Task: estimate the hybrid DFT (HSE06) result for Sr2Au2Bi (P4/mbm).
Answer: theoretical VBM–CBM gap 0.00 eV

Task: estimate the WC result for a tetragonal LaPtAuGa$_2$(110) slab (P4/nmm) (thickness t = 4.4 Å).
Answer: theoretical VBM–CBM gap 0.00 eV

Task: estimate the hybrid DFT (HSE06) result for NaAgN2O4 (Fdd2) (remark: doubtful: it relaxed to a cell whose proportions differ from the given one's by over 8%).
Answer: theoretical VBM–CBM gap 4.15 eV

Q: What does HSE12+SOC give for SnPt3S4Se4 (Cm)?
A: The theoretical VBM–CBM gap is 0.95 eV.

Q: What does DFT (r2SCAN) give for tetragonal CsCdBrCl$_2$ (P4/mmm)?
A: The theoretical VBM–CBM gap is 1.98 eV.

Q: What does DFT (r2SCAN) give for tetragonal LiMnPt$_2$Sn$_2$ (P$\bar{4}$m2)?
A: The theoretical VBM–CBM gap is 0.00 eV.

Task: estimate the hybrid DFT (HSE06) result for a tetragonal LuCo$_2$Ge$_2$(100) slab (I4/mmm) (thickness t = 7.7 Å).
Answer: theoretical VBM–CBM gap 0.00 eV

Q: What does hybrid DFT (HSE06) give for an orthorhombic Ta$_5$Pt(010) slab (Cmmm) (thickness t = 20.2 Å)?
A: The theoretical VBM–CBM gap is 0.00 eV.

Task: estimate the hybrid DFT (HSE06) result for a rhombohedral BaPd$_2$Au(10$\bar{1}$0) slab (R$\bar{3}$m) (thickness t = 6.7 Å).
Answer: theoretical VBM–CBM gap 0.00 eV

Q: What does HISS give for PtTa2Se6 (C2/m)?
A: The theoretical VBM–CBM gap is 0.00 eV.

Q: What does hybrid DFT (HSE06) give for monoclinic Sr$_3$Pb$_5$O$_8$ (Cm)?
A: The theoretical VBM–CBM gap is 2.35 eV.

Q: What does HISS give for the (010) surface of AuSnSbTe3 (P21/m) (6.4 Å film)?
A: The theoretical VBM–CBM gap is 0.92 eV.